First-principles data

With optPBE-vdW, we obtain for a Pt_Fe⁰ center (next to 12 Fe and 2 Pt) in Fe₈Pt (I4/mmm, no. 139) (supercell of 27 atoms, under iron-rich conditions) (remark: doubtful: it includes the strain energy of another functional's geometry) a formation enthalpy of 0.4 eV.

Calculations on CdCN₂(110) (I-42d, no. 122) (6.9 Å thick) with PBEsol yield a calculated smallest direct gap of 2.966 eV.